First-principles data

V_O + 1H defect complex in low-density a-InGaZnO4, ρ = 4.75 g cm⁻³, average over sites
functional: HSE06 (relaxed in HSE06) + transition-state theory with r2SCAN prefactors
remark: a learned potential made the glass; not checked against measurements
log₁₀ Γ (Γ in s⁻¹), minimum-barrier hop from metal-bonded H to hydroxyl, charge +1, T = 100 °C: -1.9
log₁₀ Γ (Γ in s⁻¹), minimum-barrier hop from metal-bonded H to hydroxyl, charge +1, T = 250 °C: 2.5
log₁₀ Γ (Γ in s⁻¹), minimum-barrier hop from metal-bonded H to hydroxyl, charge +1, T = 400 °C: 4.9

V_OH defect (one H inside an O vacancy) in a-In-Ga-Zn-O with In:Ga:Zn = 2:1:3, average over sites
functional: HSE06 + transition-state theory with r2SCAN prefactors
remark: a learned potential made the glass; not checked against measurements; in r2SCAN it would probably ionise first at some sites
lg(k/s⁻¹) for the lowest-barrier H jump from metal to metal at 100 °C in charge state +1: -10.4
lg(k/s⁻¹) for the lowest-barrier H jump from metal to metal at 250 °C in charge state +1: -3.6
lg(k/s⁻¹) for the lowest-barrier H jump from metal to metal at 400 °C in charge state +1: 0.2